Computed values

Q: What does r2SCAN meta-GGA give for AgMgF₃ in R3̄c (remark: has imaginary modes)?
A: The highest infrared-active longitudinal optical mode frequency is 567 cm^-1.

Task: estimate the r2SCAN meta-GGA result for Y₃Si₆N₁₁ in P4bm.
Answer: Y RMS displacement per axis at 298 K 0.069 Å, Si RMS displacement per axis at 298 K 0.054 Å and N RMS displacement per axis at 298 K 0.072 Å

Q: What does r²SCAN and HSE06 give for Tb₃FeGaS₇ in P6₃ (remark: signs depend on the cell's orientation)?
A: The piezoelectric modulus d14 is -0.2 pC/N, the piezoelectric modulus d15 is 4.0 pC/N, the piezoelectric modulus d31 is 4.3 pC/N and the piezoelectric modulus d33 is -13.5 pC/N.

Task: estimate the r2SCAN meta-GGA result for Sr₄Sn₄O₁₁ in P1.
Answer: calculated band gap Eg 1.5 eV

Q: What does HSE06 + SOC give for p-type conduction in Ag₃VSeS₃ in R3m?
A: The thermopower at 600 K for a doping level of 1e+18 cm⁻³ is 668 μV/K, the thermopower at 600 K for a doping level of 1e+19 cm⁻³ is 470 μV/K, the thermopower at 600 K for a doping level of 1e+20 cm⁻³ is 279 μV/K and the thermopower at 600 K for a doping level of 1e+21 cm⁻³ is 115 μV/K.

Q: What does r²SCAN+U give for ZnMo₂O₄ in Fd3̄m (remark: without LO-TO splitting)?
A: The top zone-centre optical mode is 624 cm^-1.

Q: What does r2SCAN meta-GGA give for wurtzite-stannite Cu₂MgSiS₄ (remark: signs depend on the cell's orientation)?
A: The r33^ion is -0.53 pm/V, the r13^ion is 0.03 pm/V, the r23^ion is 0.35 pm/V, the r42^ion is 0.23 pm/V and the r51^ion is 0.41 pm/V.

Q: What does r2SCAN meta-GGA give for stillwellite-type LaSiBO₅ in P3₁ (remark: signs depend on the cell's orientation)?
A: The r33^ion is 0.37 pm/V, the r11^ion is -0.16 pm/V, the r22^ion is -0.25 pm/V, the r51^ion is -0.15 pm/V, the r13^ion is 0.25 pm/V and the r41^ion is -0.08 pm/V.

Q: What does PBEsol + SOC give for Pt₂Al₃ in P3̄m1?
A: The plasma frequency along the a axis is 5.7 eV and the plasma frequency ωp along c is 3.9 eV.

Q: What does r2SCAN meta-GGA give for olivine Mn₂GeS₄ (at 300 K)?
A: The lattice contribution to the thermal conductivity is 2.4 W m-1 K-1, the κ_lat without phonon-isotope scattering is 2.4 W m-1 K-1, the lattice thermal conductivity at a grain size of 100 nm is 1.6 W m-1 K-1, the phononic thermal diffusivity is 1.3 mm²/s, the isochoric heat capacity per unit volume is 1.86 MJ/(m³ K) and the heat-capacity-weighted relative anharmonic linewidth (% of phonon frequency) is 3.1.

Q: What does r2SCAN meta-GGA give for R-Nb₂O₅ (at 600 K)?
A: The upper cut-off frequency enclosing 50% of the integrated spectral thermal conductivity κ(ω) is 93 cm^-1 and the upper cut-off frequency enclosing 90% of the integrated spectral thermal conductivity κ(ω) is 458 cm^-1.

Q: What does r²SCAN+U and HSE06 give for MgCoFe₄O₈ in R3m?
A: The electronic contribution to the dielectric constant is 4.96, the ε0 − ε∞ is 9.48, the refraction index is 2.23, the refractive index anisotropy (Δn) is 0.070, the electronic zero-frequency reflectivity R(0) is 0.145 and the optical polarizability is 20.2 Å³ per formula unit.

Q: What does PBEsol + SOC give for AuIn2 in Fm-3m?
A: The vF,rms is 1.12 ×10⁶ m/s, the ħω_ln is 8.2 meV, the Allen–Dynes root-mean-square phonon frequency ω2 is 11 meV, the λ⟨(ħω)²⟩ is 45 meV², the energy below which phonons contribute 50% of the EPC constant λ is 9.3 meV and the maximum phonon energy is 18 meV.

Task: estimate the r²SCAN+U result for LuMoO₄ in C2/c.
Answer: specific heat capacity at constant volume cV (T = 298 K) 0.339 J/(g K)

Q: What does r²SCAN+rVV10 give for Cs2RbAs2Cl9 in P-3m1?
A: The Cs RMS displacement per axis at 298 K is 0.160 Å, the Rb RMS displacement per axis at 298 K is 0.214 Å, the As RMS displacement per axis at 298 K is 0.129 Å and the Cl RMS displacement per axis at 298 K is 0.169 Å.

Task: estimate the r2SCAN meta-GGA result for Cu 2p core-level photoemission in SrCu₂Sb₂ in P4/nmm (reference: copper, in space group 225).
Answer: core-level binding energy referenced to the Fermi level 933.07 eV, BE shift 0.37 eV, initial-state core-level shift 0.05 eV and core-hole screening contribution to the binding energy shift 0.32 eV